harmonic transition-state theory on RPBE//rev-vdW-DF2 run on N2H4* → NH2NH* + H* on Mo(110) already carrying 3.6 × 10¹⁴ PF3/cm², in-plane cell area 1.12 nm² (remark: the barrier may be too high, as the path starts above the reactants' lowest state; any barrier to entering the layer is left out) finished: log10 of the unblocked reaction probability per gas-surface encounter at 300 °C (no blocking by the layer) = -0.3
LAK on r²SCAN geometries run on amorphous InGaZnO_x (In/Ga/Zn molar ratio 2/1/3), O atom (bonded to 2 In and 2 Zn; 3.66 Å from the defect) at an O vacancy (charge +2; the missing O was bonded to 3 In and 1 Ga; nearest metals In at 2.2 Å, In at 2.3 Å, In at 2.5 Å, Ga at 2.6 Å and Ga at 3.1 Å) (remark: such values missed their lab check; a learned potential made the glass; the sign means little, as η is near 1) finished: C_Q (e²qQ/h) of ¹⁷O = -2.81 MHz
r²SCAN+rVV10 run on fluorinated m-HfO2(-111), F areal density 18.3 × 10¹⁴ cm⁻², reaction Hf* + 4 F* + SiH4(g) → Hf vacancy + HfHF3(g) + SiH3F(g) at a top Hf atom (originally bonded to 6 F; already out on the surface, 6.3 Å from its lattice site), surface: rebuilt, cell area: 1.31 nm² (remark: this method missed its lab check on which materials etch; the surface has many rebuilt forms, and lower ones may exist; the surface is metastable, as it has a lower form) finished: overall reaction energy per removed atom = 3.60 eV
r2SCAN meta-GGA run on amorphous In-Ga-Zn oxide (In:Ga:Zn = 3:2:1), O atom (bonded to 2 In and 1 Zn; 3.23 Å from the defect) at an O vacancy holding one H (charge -1; as H on metal; the missing O was bonded to 1 In, 1 Ga and 1 Zn; nearest metals In at 1.7 Å, Ga at 1.8 Å, Ga at 2.7 Å, Ga at 3.1 Å and In at 3.7 Å) (remark: such values missed their lab check; a learned potential made the glass; metals trap two of the electrons, and in HSE06 such forms are almost never as stable as charge +1; includes a lasting rearrangement of the glass) finished: C_Q (e²qQ/h) of ¹⁷O = 5.12 MHz, electric field gradient asymmetry parameter = 0.49
r²SCAN on HSE06 geometries run on GaN, (Fe_{Ga} + Li_{Ga}) complex, charge 0, spin 5/2, about C1 symmetry, nucleus: Ga with 4 N at 1.93 to 1.96 Å, 3.2 Å from the atom with the most spin (remark: the ground state is unsure; may be spin-contaminated; the isotropic part lacks core polarization; in a test radical the isotropic part was over 25% off the all-electron value) finished: Fermi contact term for ⁶⁹Ga = 18.0 MHz, b(⁶⁹Ga) (axial hf term, A∥ = a + 2b) = 2.11 MHz
r2SCAN meta-GGA run on N vacancy near the interface of SiO2 on Si3N4 (model 2), 4.9 Å from interface 2 in a-Si3N4, coordinated by 3 Si (remark: one site in one model; a metastable level in HSE06; not converged with the cell's size; the same calculation in HSE06 missed its lab check) finished: ε(+1/0) − E_VBM, a-Si3N4 = 1.90 eV, ε(0/-1) − E_VBM, a-Si3N4 = 1.53 eV
r2SCAN meta-GGA run on in-plane Cu diffusion at the Al(111)/TiN(111) coincidence interface (Ti-terminated TiN), 13:12 coincidence cell, rotation angle 16.1°, TiN strained by -1.7% and -1.7% (remark: this method missed its lab check; an idealized interface) finished: Em of the Cu–vacancy complex on Al sites, ∥ [-101] = 0.59 eV, Em of the Cu–vacancy complex on Al sites, ∥ [1-21] = 0.59 eV, energy barrier for Cu interstitial or interstitialcy migration along [-101] = 0.78 eV, energy barrier for Cu interstitial or interstitialcy migration along [1-21] = 0.78 eV
r2SCAN meta-GGA run on Ag at the Ru(0001)/TiN(111) coincidence interface with Ti-terminated TiN, solute at the most open of the Ru sites, 1.01 nm² of interface per solute, matching 16:13 surface unit cells, rotated 13.9°, TiN at 0.3% and 0.3% strain (remark: not checked against measurements; an idealized interface, with no sites tried inside the TiN) finished: solute segregation energy, referenced to a substitutional site in bulk Ru (negative values favour segregation) = -0.71 eV
r²SCAN+rVV10 run on adsorbate-free Ta(110), reaction F* + SiF3* → SiF4 (ligand's removal by a reducing agent's fragment; following SiF4 → SiF3* + F*; the grafted Si is bonded to three Ta of the surface), A = 1.23 nm² per surface cell finished: qB(reacting Si, TS) = 1.94 e
r²SCAN with a full core hole run on a-Ga-Zn-O (cation ratio Ga:Zn = 1:1), O atom (neighbours Ga at 1.87 Å (which has 4 O), Ga at 1.88 Å (4 O), Ga at 2.07 Å (5 O)), defect-free, melt-quenched sample 4, broadened by 1 eV, energy scale aligned to the experimental peak of ZnO (remark: such values missed their lab check; a learned potential made the glass) finished: leading-edge position of the O K-edge XAS at σ_abs = 0.25 Mb = 532.87 eV, center of gravity of the O K-edge absorption from 528 to 548 eV = 538.47 eV, X-ray energy at which the O K-edge absorption has its only peak = 535.0 eV
binary-encounter-Bethe (BEB) theory on Hartree-Fock orbitals with an ωB97M-V threshold run on gaseous PH(OH), name: hydrido(hydroxo)phosphorus (remark: this method missed its lab check) finished: total electron-impact ionization cross section at the peak = 5.62 Å²
HSE06 on r²SCAN geometries run on antimony-doped diamond (Fd-3m, 3.12% of C sites substituted, 5.5×10²¹ cm⁻³), periodically doped with neutral impurities, r2SCAN cell parameters from before doping, excluding SOC (remark: not checked against measurements; the Fermi level is uncertain) finished: EF − EC = 0.565 eV